DFT results

compound  system  method  remark  result
dissociative electron attachment to gas-phase SF<sub>2</sub>Cl yielding SFCl⁻ + F  -  ωB97M-V//ωB97X-D3(BJ)  not checked against measurements  E<sub>th</sub> (thermochemical, 0 K) 0.36 eV
BH<sub>3</sub>-adsorbed α-quartz SiO<sub>2</sub> (0001) surface, 9.7 geminal silanol groups/nm²  coverage 0.70 per nm², intact  rev-vdW-DF2//r2SCAN+rVV10  the same calculation in r2SCAN+rVV10 missed its lab check; counts from the monomer, though the vapour can be largely dimers  adsorption energy, defined as E(adsorbate/surface) − E(surface) − E(free adsorbate) -0.89 eV
gaseous WI6  name: tungsten hexaiodide  ωB97M-V//ωB97X-D3(BJ)  not checked against measurements; far from the other functionals; the neutral has a lower form; probably a little low, as the bonds to iodine come out too short  vertical electron affinity EA_v 4.47 eV
the reaction Ti(CH3)Cl3* → TiCl3* + CH3* on Si-terminated C54-TiSi2(111)  -  harmonic transition-state theory on RPBE//rev-vdW-DF2  the surface itself rearranges  log10 of the rate constant of the forward reaction in s⁻¹ at 200 °C 8.0; log10 of the rate constant of the forward reaction in s⁻¹ at 300 °C 8.8; log10 of the rate constant of the forward reaction in s⁻¹ at 400 °C 9.3; log₁₀(k_−1/s⁻¹), reverse step, per site with θ = 1 for each reacting adsorbate, T = 300 °C 5.0; log10 of the reactive sticking probability at 300 °C -10.6
4H-silicon carbide  Cl–vacancy complex (Cl<sub>C</sub>–Vac<sub>C</sub>), on the quasi-cubic site of C and the quasi-cubic site of C, net spin 0 μB at charge +3 and 1 μB at charge +2, in a metastable form at charge +3  r²SCAN  this method missed its lab check  trap level E<sub>t</sub> − E<sub>v</sub> (3+/2+) 0.55 eV; trap depth E<sub>c</sub> − E<sub>t</sub> (3+/2+) 2.06 eV
gaseous PBr2  -  PBE0-D3(BJ)  -  r(P-Br) between the central atom and the ligand 2.199 Å; q(P) of the central atom, IAO 0.27 e; Bader charge of the central P atom 0.72 e
the transition state of the gas-phase reaction MoO2Br2 + cyclo[OSiH2OSiH2] → MoO2(OSiH2OSiH2Br)Br  singlet path; second reactant: a molecular model of a siloxane ring of two Si; surface modeled: silica  ωB97X-D3(BJ)  -  length of the Mo-Br bond being cleaved 2.65 Å; MBO of the breaking Mo–Br bond 0.59; length of the Si-O bond being cleaved 2.02 Å; MBO of the breaking Si–O bond 0.45; Mo-O distance (forming bond) 2.02 Å; Mo–O Mayer bond order (forming bond) 0.47
bare Mo(110) surface  reaction BuPO3H2 → PC4H11O2* + O* (BuPO3H2 = butylphosphonic acid), 1.12 nm² cell, gas at 10 Pa  transition-state theory on rev-vdW-DF2//r2SCAN+rVV10  this method missed its lab check on sticking probabilities; with estimated vibrations  base-10 logarithm of the unimolecular rate constant from the adsorbed state in s⁻¹ at 250 °C 6.5
bare NiSi (010) substrate (Pnma axes, b < a, c)  Se atom (bonded to Si and 2 Ni of the surface) of reacted H2Se (split into Se (on Ni and Si) and 2 × H (on Si)), coverage 0.89 per nm²  RPBE ΔSCF on r2SCAN+rVV10 geometries  not checked against measurements; the thin slab distorts; the surface is metastable, as it has a lower form; other products may be lower  ΔE<sub>B</sub>(Se 3d5/2) relative to Se bound to 2 H in H<sub>2</sub>Se(g), with the adsorbate-free work function φ added to the Fermi-referenced E<sub>B</sub> -4.09 eV
gas-phase ion-pair formation e⁻ + Sc(OMe)2 → Sc(OMe)⁺ + OCH3⁻ + e⁻  -  CCSD(T)//ωB97X-D3(BJ)  not checked against measurements  E<sub>th</sub> (thermochemical, 0 K) 9.64 eV
bare Ru(0001) surface  reaction [CH3S]* + Ru(tmm)(CO)3 → [CH3S]Ru(tmm)(CO)2* + CO (Ru(tmm)(CO)3 = tricarbonyl(trimethylenemethane)ruthenium) at a full inhibitor layer of methanethiol (bound by MeSH → CH3S* + ½ H2; 6.3 per nm²), 1.57 nm² cell  optB88-vdW//r2SCAN+rVV10  not checked against measurements; an unconfirmed saddle  transition-state energy relative to the separated reactants 1.46 eV; E<sub>a</sub> from the adsorbed state 1.86 eV
the gas-phase dissociation SnMe(SiH3) → SnMe + SiH3  -  r2SCAN-D4//ωB97X-D3(BJ)  not checked against measurements  bond dissociation energy at 0 K 2.05 eV
gaseous SiBrI2  name: bromodiiodosilyl radical  binary-encounter-Bethe (BEB) theory on Hartree-Fock orbitals with an ωB97M-V threshold  not checked against measurements  peak total electron-impact ionisation cross-section 17.1 Å²; energy of the electron-impact ionisation cross-section maximum 56 eV
amorphous In-Ga-Zn-O (In:Ga:Zn = 2:1:3)  O atom (bonded to 2 In and 1 Zn; to 2 In and 2 Zn without the defect; 3.15 Å from the defect) at an O vacancy holding one H (charge +1; as H on metal; the missing O was bonded to 1 In, 1 Ga and 2 Zn; nearest metals Ga at 1.8 Å, Zn at 2.0 Å, Zn at 2.4 Å, In at 2.6 Å and Zn at 3.5 Å)  r²SCAN  such values missed their lab check; a learned potential made the glass  ¹⁷O quadrupole coupling C_Q (eQV_zz/h) 3.86 MHz; electric field gradient asymmetry parameter 0.35
a-GaZnO (Ga:Zn = 1:5)  O atom (bonded to 4 Zn; 2.63 Å from the defect) at an O vacancy holding one H (charge -1; as H on metal; the missing O was bonded to 4 Zn; nearest metals Zn at 1.8 Å, Zn at 1.8 Å, Zn at 2.2 Å, Zn at 2.7 Å and Zn at 3.3 Å)  r²SCAN  not checked against measurements; a learned potential made the glass; metals trap two of the electrons, and in HSE06 such forms are almost never as stable as charge +1; without the cell's charged background, about 0.2 eV higher per unit of positive charge; with the core hole its sign may differ  O 1s binding energy shift in the initial-state approximation, relative to the O mean in the pristine film 0.53 eV; ΔE<sub>B</sub>(O 1s, initial state) with respect to the same site in the defect-free cell 0.34 eV
gas-phase DEA channel MoH(CO) + e⁻ → MoH⁻ + CO  -  r2SCAN-D4//ωB97X-D3(BJ)  not checked against measurements; a ground state's spin is unsure  E<sub>th</sub> (thermochemical, 0 K) 0.68 eV